First-principles data

Formula  System  Theory  Remark  Kinetic energy of the remaining atoms at the end of the simulation (555 fs) [eV]  Final potential energy gain after 555 fs [eV]  Time-integrated power lost through damping to the surrounding solid at the end of the 555 fs trajectory [eV]
Mo(110), with half a layer of O in threefold hollows (2×1)  one impact of a neutral 50 eV Ar atom, incident at 30° from the normal, on a line that passes 0.18 Å from Mo at the top and 1.82 Å from O 1.1 Å above the top, slab at 0 K  r2SCAN molecular dynamics  one trajectory, not a mean  6.36  6.85  25.17